formula  symmetry  functional  result
β-Rh₂O₃  -  r2SCAN meta-GGA  rhodium 4d occupation number per atom 7.3; occupied Rh 4d band center relative to the valence band maximum -2.63 eV; oxygen 2p occupation number per atom 4.8; occupied O 2p band center relative to the valence band maximum -5.30 eV
Y7NBr12  R-3  r2SCAN+rVV10  yttrium 4d occupation number per atom 1.8; E_F-referenced center of mass of the occupied Y 4d partial DOS -3.19 eV; nitrogen 2p occupation number per atom 4.1; E_F-referenced center of mass of the occupied N 2p partial DOS -4.19 eV; bromine 4p occupation number per atom 5.3; E_F-referenced center of mass of the occupied Br 4p partial DOS -5.24 eV